Simulation summary

DFT (PBEsol) predicts that orthorhombic Ca2MgO3 [Immm, orthorhombic] has a G_Hill of 83.96 GPa, an E_VRH of 205.4 GPa, a Poisson's ratio (Voigt–Reuss–Hill average) of 0.224, a longitudinal wave speed c_L in a polycrystal of 8.264 km s⁻¹ and an aggregate shear-wave velocity V_S of 4.931 km s⁻¹.